Calculated properties

With ωB97M-V//ωB97X-D3(BJ), we obtain for the gas-phase reaction of IrCl(CO)₃ with H₂O giving the oxidative-addition product IrH(OH)Cl(CO)₃ an Eckart tunneling coefficient of the highest-lying transition state at 100 °C of 5.1, an Eckart tunneling coefficient of the highest-lying transition state at 200 °C of 2.4, an Eckart tunneling coefficient of the highest-lying transition state at 300 °C of 1.8 and an Eckart tunneling coefficient of the highest-lying transition state at 400 °C of 1.5.